Calculations on orthorhombic NbGe (Immm) (-0.75% axial strain in the [100] direction) with PET-MAD-S 1.6 (machine-learned potential) yield a mean atomic volume of 17.4 A^3/atom.
Calculations on LaIn2BiSe4 (P2/m) (+2.4% biaxial strain in the (010) plane, other dimensions held) with PBE0 yield an energy at which optical absorption first reaches 10 per micrometre of 2.360 eV, a 589 nm reflectivity of 35.01 %, a refractive index at a wavelength of 589 nm of 3.895, an extinction coefficient at 589 nm of 0.117, a refractive index at a wavelength of 193 nm of 1.104 and an extinction coefficient at 193 nm of 2.272.
Calculations on trigonal GaY₃Mg₂ (P3̄m1) with mBEEF yield a mean atomic volume of 25.9 A^3/atom.
Calculations on tetragonal AuRuTa₄ (P4/mmm) with PBEsol yield a formation energy per atom of -0.08 eV/atom.
Calculations on rhombohedral GaRuCl₆ (R3̄) (biaxial ε∥ = +1.5%, (0001) plane) with HSE06 yield a maximum spin magnetic moment on a single atom of 0.808 μB, a total energy per atom referenced to zero strain of 1.801 meV per atom and a mean biaxial stress (tension positive) of 0.879 GPa.
Calculations on MgPbSe2 (P4/mmm) with WC yield a mean atomic volume of 25.6 A^3/atom.
With rev-vdW-DF2, we obtain for triclinic ordered PtS₁.₅Te₀.₅ (P1̄) a mean atomic volume of 20.4 A^3/atom.
With HSE06+D3(BJ), we obtain for BiTaS4 (C2/m) an average DOS within approximately ±0.2 eV of the Fermi level of 0.050 states/eV per atom.
In the lab, Ca3N2 (α, anti-bixbyite, Ia-3) shows a band gap of 1.55 eV. Calculations on beta-tricalcium dinitride with HSE06 yield a theoretical minimum direct band gap of 1.864 eV.
Calculations on cubic BiScCa₂O₆ (Fm3̄m) with LAK yield a formation energy per atom of -2.51 eV/atom.
With WC, we obtain for tetragonal Au₃Lu₂Y (P4/mmm) (remark: doubtful) an extinction coefficient at 589 nm of 2.353.
Calculations on CoNi2Sn (P4/mmm) with PBEsol+SOC yield a theoretical Eg of 0.00 eV.
Calculations on Ti5Zn2 (C2/m) with r²SCAN yield an average distance from the Zn site to its 12 nearest neighbors of 2.836 Å.
With PET-MAD-S 1.6 (machine-learned potential), we obtain for tetragonal AlGa₄Ir (I4/mcm) (biaxial ε∥ = -3.6%, (001) plane) a total energy per atom referenced to zero strain of 28.32 meV per atom and a mean biaxial stress (tension positive) of -7.938 GPa.
With BEEF-vdW, we obtain for trigonal NbTaSi₃C₅ (P3m1) (+2% axial strain in the [11̄00] direction) a mean atomic volume of 12.2 A^3/atom.
With PBEsol, we obtain for rhombohedral GaNiSi₂O₆ (R3) (R3 site ordering, fraction of unlike pairs = 46%) (remark: doubtful: a label or description may not fit the structure that was computed) a relative energy taking the R3 atomic ordering with 100% unlike-species pairs as zero of -120.7 meV per atom.
With r²SCAN, we obtain for LiN3 (R-3m) (+3.38% shear strain between [0001] and [1-100]) a total energy per atom referenced to zero strain of -0.677 meV per atom and a shear stress σs of -0.505 GPa.
With TM, we obtain for tetragonal Ga₄AlCu₃Ca₂ (P4̄m2) an average DOS within approximately ±0.2 eV of the Fermi level of 0.417 states/eV per atom.
Calculations on trigonal Al₄TeSe₂S (P3m1) with SevenNet-l3i5+D3(BJ) (machine-learned potential) yield a mean atomic volume of 26.0 A^3/atom.
With LDA (VWN), we obtain for V3B4 (Immm) an average DOS within approximately ±0.2 eV of the Fermi level of 0.417 states/eV per atom.
With r²SCAN, we obtain for Cu3AsSe4 (Pmn21) an average DOS within approximately ±0.4 eV of the Fermi level of 0.341 states/eV per atom.
Calculations on cubic Cu₄TaMg (F4̄3m) with r²SCAN yield an average DOS within approximately ±0.2 eV of the Fermi level of 0.625 states/eV per atom.
Calculations on tetragonal CdNi₂Sc₃ (P4/mmm) with HSE06 yield a mean atomic volume of 17.9 A^3/atom.
With r2SCAN+rVV10, we obtain for rhombohedral CuCo₃TaTi (R3m) an average DOS within approximately ±0.2 eV of the Fermi level of 1.121 states/eV per atom.
With HSE06+D3(BJ), we obtain for orthorhombic TiGeSeTe₃ (Cmc2₁) (keeping the ZrGeSeTe₃ lattice) a theoretical Eg of 0.98 eV.
Calculations on cubic Cu₄RhTa (F4̄3m) with HSE06 yield a mean atomic volume of 12.7 A^3/atom.
Calculations on tetragonal MoLa₂O₆ (I4̄2m) (at 3 gigapascals) with r²SCAN yield an energy at which optical absorption first reaches 10 per micrometre of 4.507 eV, a 589 nm reflectivity of 13.46 %, a refractive index at a wavelength of 589 nm of 2.159, an extinction coefficient at 589 nm of 0.000, a refractive index at a wavelength of 193 nm of 2.529 and an extinction coefficient at 193 nm of 1.189.
Calculations on cubic CoLiCs₂C₆N₆ (Fm3̄m) with r²SCAN yield a formation energy per atom of -0.31 eV/atom.
Calculations on LaRuOsSi2 (I-4m2) with HSE06 yield a frequency of the lowest Γ-point optical mode (negative values denote imaginary frequencies) of 118.0 cm⁻¹.
Calculations on ZnCdTe2 (P-4m2) (+1.5% uniaxial strain along [110]) with r²SCAN yield a mean strain normal to the load axis of -0.557 %.
With CHGNet 0.3.0 (machine-learned potential), we obtain for fcc elemental rhodium (+1% axial strain in the [110] direction) a total energy per atom referenced to zero strain of 0.679 meV per atom and a tension-positive uniaxial stress of 1.520 GPa.
Calculations on orthorhombic SbAlBP₃ (Imm2) with r²SCAN yield a formation energy per atom of -0.02 eV/atom.